Calculated properties

According to r2SCAN on HSE06 geometries, Fe on Al's site in alpha-Al2O3 in R-3c (charge 0, spin 5/2, about C3 symmetry, nucleus: Al with 6 O at 1.85 to 1.98 Å, 3.47 Å from the atom with the most spin, mean of 3 alike) (remark: the sign means little, as η is near 1) has a ²⁷Al C$_Q$ of 2.15 MHz.

According to PBE0-D3(BJ)/SMD//B3LYP-D4, the aqueous cleavage of the Si-F bond of Si(OH)3-F by H3PO4 (3 further explicit waters, etchant at 1 mol/L, an alternative to the lowest path found, associative path) (remark: this method missed its lab check) has a largest free energy barrier at 25 °C measured from the reactants or any preceding minimum of 71.5 kJ/mol.

At the ωB97M-V//r2SCAN+rVV10 level, Ti(OMe)4 adsorbed on Si(100)-(2×1), with one H on each dimer atom (non-dissociative adsorption, θ = 0.85 nm⁻²) (remark: not checked against measurements; counts from the monomer, though the vapour can be largely dimers) shows an adsorbate binding energy E$_b$ (more negative = stronger binding) of -0.63 eV.

At the DFT (r2SCAN) level, an O atom (bonded to 2 In and 2 Zn; to 1 In and 2 Zn without the defect; 2.78 Å from the defect) at an O vacancy holding one H (charge -1; as H on metal; the missing O was bonded to 3 In; nearest metals In at 2.0 Å, In at 2.6 Å, In at 2.9 Å, Zn at 3.1 Å and In at 3.6 Å) in a-InGaZnO$_4$ at a low density of 4.75 g/cm³ (remark: not checked against measurements; a learned potential made the glass; metals trap two of the electrons, and in HSE06 such forms are almost never as stable as charge +1; without the cell's charged background, about 0.2 eV higher per unit of positive charge; with the core hole its sign may differ) shows an initial-state oxygen 1s core-electron binding energy minus its mean value in the film without defects of 0.44 eV and an initial-state O 1s core-level binding energy shift relative to the same atom in the defect-free structure of 0.68 eV.

At the rev-vdW-DF2 level, P in place of one Ni atom in the top plane of the ferromagnetic Ni(100) surface shows a height of the phosphorus atom over the uppermost atoms of the pristine surface of -0.12 angstrom, a distance of P from the ideal lattice position of 0.12 angstrom, a nearest P–Ni separation of 2.36 angstrom, a Bader effective charge of P of -0.28 e, a change in the slab's magnetic moment of -2.4 μB and a maximum atomic displacement d$_{max}$ in the host of 0.09 angstrom.

According to harmonic transition-state theory on rev-vdW-DF2, MoO$_2$(NH)* decomposition to MoO$_2$N* + H* over Mo/N-terminated β-Mo$_2$N(001) (remark: this method missed its lab check on barriers) has a log₁₀ of the forward rate constant k$_f$ (s⁻¹) at 200 °C of 1.4, a log₁₀ of the forward rate constant k$_f$ (s⁻¹) at 300 °C of 3.4, a log₁₀ of the forward rate constant k$_f$ (s⁻¹) at 400 °C of 4.9 and a lg(k$_{rev}$/s⁻¹) at 300 °C, site-normalised, unit coverages of 2.1.

According to LAK on r2SCAN geometries, a Ga atom (neighbours O at 1.94, 1.94, 1.98, 1.99, 2.02 and 2.11 Å; nearest metal Ga at 2.77 Å; 2.63 Å from the defect) at interstitial H (charge 0; as a hydroxyl; nearest metals Ga at 2.1 Å, Ga at 2.5 Å, Ga at 2.6 Å, Ga at 3.0 Å and Ga at 3.0 Å) in amorphous Ga$_2$O$_3$ (remark: not checked against measurements; a learned potential made the glass; it may ionize in a larger cell; the isotropic part lacks core polarization; this form is never the stable one in HSE06) has an isotropic hyperfine coupling a$_{iso}$ of gallium-69 of 87.0 MHz, a gallium-69 principal hyperfine value of least magnitude of 85.0 MHz, an intermediate-magnitude ⁶⁹Ga A-tensor principal component of 86.0 MHz and a largest-magnitude principal value of the ⁶⁹Ga hyperfine tensor of 92.0 MHz.

At the RPBE//rev-vdW-DF2 level, decomposition of adsorbed CHOH to adsorbed CH and adsorbed OH on Al-terminated θ-CuAl$_2$(001) shows an activation energy (E$_a$) relative to the adsorbed reactant state of 0.33 eV.

According to DFT-LDA, Ba-alloyed SrTiO$_3$ perovskite with 3 Ba on the Sr sublattice per 4 formula units (lowest arrangement found, (001) film at -1% biaxial strain, space group P4mm, pseudocubic axes a ≤ b) (remark: the same calculation in PBEsol on the r2SCAN+rVV10 structure missed its lab check; functionals give different space groups; for one orientation of the dopants) has an aa component of the electronic dielectric tensor of 6.50, a b-axis optical permittivity of 6.50 and an optical dielectric constant along the c axis of 5.95.

At the ωB97M-V//ωB97X-D3(BJ) level, H⁺ fragment ion production via e⁻ + CF$_3$CH$_2$CH$_3$ → CH$_3$CHCF$_3$ + H⁺ + 2e⁻ in the gas phase (parent molecule: 1,1,1-trifluoropropane) shows an E$_{th}$ (thermochemical, 0 K) of 17.73 eV.

At the HSE06 ΔSCF on r2SCAN+rVV10 geometries level, a C atom (in C4H13N2Zr; bonded to 3 H and N; C-N 1.44 Å) of the adsorbed product of the step O-Zr(NMe2)3* → O-ZrH(NMe2)2* + MeN=CH2 (earlier: Zr(NMe2)4 binds at O-H and loses NMe2 as HNMe2) on silanol-terminated SiO$_2$ (α-cristobalite, (101) face) with 4.9 single ≡Si–OH sites per nm² (adsorbate coverage of 0.61 per nm²) (remark: its lab check passed, but had no case like this; the product may have lower forms) shows an E$_B$(C 1s) (adsorbate-free surface E$_{vac}$ = 0, calibrated to one experimental line) of 291.46 eV.

According to PBE0-D3(BJ)//ωB97X-D3(BJ), electron-impact cracking of CF$_3$OCH$_3$ gas to CH$_3$OCF$_2$⁺ + F + 2e⁻ (parent molecule: methyl trifluoromethyl ether) has an E$_{th}$ (thermochemical, 0 K) of 12.56 eV.

At the LC-ωPBE-D3(BJ)/SMD//B3LYP-D4 level, the aqueous cleavage of the Si-N bond of Si(OH)3-N(SiH3)2 (a cluster model of silicon nitride) by HF (3 further explicit waters, etchant at 1 mol/L, associative path) (remark: this method missed its lab check; the change with temperature is unreliable; ωB97M-V's Si-N barriers are far below those from measured etch rates) shows a log₁₀(k$_{TST}$/s⁻¹) per bond (80 °C, [etchant] = 1 M) of 1.9.

According to r2SCAN + SOC + Boltzmann transport with a constant mean free path, Lu3Ir in Pnma (r2SCAN structure, axes c < a < b) (remark: the same calculation in r2SCAN missed its lab check; the mean Hall coefficient's sign depends on the scattering that is assumed) has a low-field ordinary Hall constant at 295 K for a field applied along the a direction (positive if hole-like) of -7.96 ×10⁻¹⁰ m³/C, an ordinary Hall coefficient R$_0$ at 295 K in a weak field parallel to b (negative for electron-like carriers) of 1.15 ×10⁻¹⁰ m³/C, a low-field ordinary R$_H$ (295 K, H ∥ c) of 2.90 ×10⁻¹⁰ m³/C and a 295 K ordinary Hall coeff. (low field, avg. over directions, − for electrons, + for holes) of -1.30 ×10⁻¹⁰ m³/C.

According to r2SCAN + T-matrix and Boltzmann transport, an O-for-P substitution (OP) in indium(III) phosphide (q = +1, n$_{def}$ = 1 × 10²⁰ cm⁻³, no scattering by free carriers) (remark: this method missed its lab check on dopants that give free carriers; the defect's scattering is probably a little low; the change in the bonds probably reaches beyond the atoms calculated) has a LTC at 300 K with the defect modelled solely by changes in interatomic force constants of 42.0 W m-1 K-1.

According to r2SCAN+rVV10, a freestanding (111)-oriented ZrO$_2$ thin film 10 cation layers thick, cut from the ferroelectric orthorhombic Pca2_1 phase (polarization along c, 1 OH⁻ adsorbed on the positive surface and 1 H⁺ on the negative surface per 46 Å² cell) (remark: not checked against measurements; sensitive to the arrangement of H; the k-mesh can miss a band edge) has an ionization potential (IP) on the positive-polarization side of 6.52 eV, an ionization energy (IE) at the face with negative polarization charge of 5.90 eV, a χ (P⁺ surface) of 2.64 eV, an EA (negative polar face) of 2.02 eV and a calculated bandgap (counting any surface states) of 3.88 eV.

According to ωB97M-V/SMD//B3LYP-D4, the intermediate in the aqueous cleavage of the Zn-O bond of Zn(OH)(H2O)2-OZn(OH)(H2O)2 (a cluster model of an oxide of In, Ga, Zn or Sn, such as IGZO or ITO) by Cl⁻ (3 further explicit waters, etchant at 1 mol/L, a path on which the metal first binds the new group; at this point: with the bond whole and a new group other than water on the metal) has a Wiberg bond index of the Zn–O bond to the leaving group of 0.14, a partial charge on the central Zn from IAO population analysis of 1.50 e, a leaving-oxygen IAO charge of -1.11 e and a new-bond Zn–Cl Wiberg index of 0.23.

According to CCSD(T)//ωB97X-D3(BJ), the gas-phase dissociative electron attachment e⁻ + Hacac → CH3C(OH)CHCO⁻ (rearranged) + CH3 (parent molecule: acetylacetone (enol)) (remark: not checked against measurements) has an E$_{th}$ (thermochemical, 0 K) of 0.97 eV.

According to r2SCAN-D4//ωB97X-D3(BJ), the gas-phase ion-pair formation e⁻ + ZnMe(nPr) → ZnMe⁻ + nPr⁺ (rearranged) + e⁻ (remark: not checked against measurements) has an E$_{th}$ (thermochemical, 0 K) of 9.20 eV.

At the CCSD(T) with measured sublimation enthalpies and rev-vdW-DF2's formation energy of the solid level, the reaction IrH(PF3)4(g) + SiH4(g) → IrSi(s) + 4 PF3(g) + 5/2 H2(g) shows an enthalpy change of the reaction at 298 K of 0.96 eV.

According to r2SCAN+rVV10, the ligand transfer F* + Hhfac → hfac* + HF, which hands hfac to the added Zr atom (originally bonded to 6 F) on β-ZrF$_4$(100) with one extra ZrF$_4$ unit (1.54 nm² surface cell) (remark: the saddle may be that of another motion) has a ZPE correction to the activation energy from the adsorbed state of -0.06 eV and a zero-point energy correction to the transition-state energy, relative to the separated reactants of -0.04 eV.

According to RPBE ΔSCF on r2SCAN+rVV10 geometries, a Cu atom (bonded to 2 N; one of 2 alike) of gaseous (N,N'-diisopropylacetamidinato)copper dimer ([Cu(iPr-amd)]2) (isolated-molecule calculation) (remark: its lab check passed, but lacked some of these elements; its calibration, in a metal, may not carry over; less sure for a transition metal in a compound) has a Cu 2p3/2 CEBE (vs. vacuum, calibrated to one measured line) of 937.41 eV.

At the harmonic transition-state theory on optB88-vdW//rev-vdW-DF2 level, BHCl$_2$* → BCl$_2$* + H* on W(110) (remark: the same calculation in rev-vdW-DF2 missed its lab check on barriers) shows a log₁₀ of the forward rate constant k$_f$ (s⁻¹) at 200 °C of 8.8, a log₁₀ of the forward rate constant k$_f$ (s⁻¹) at 300 °C of 9.7, a log₁₀ of the forward rate constant k$_f$ (s⁻¹) at 400 °C of 10.4, a lg(k$_{rev}$/s⁻¹) at 300 °C, site-normalised, unit coverages of 9.9 and a log10 of the probability of reaction per surface impingement from the gas at 300 °C of 0.0.

According to ωB97X-D3(BJ), gaseous GeCl(NMe2)2⁺ (singlet, cation of: chlorobis(dimethylamido)germanium) has a Hirshfeld charge on Ge of 0.66 e, a Hirshfeld charge on Cl of 0.01 e and a Hirshfeld charge q(NMe2) of each dimethylamido ligand of 0.16 e.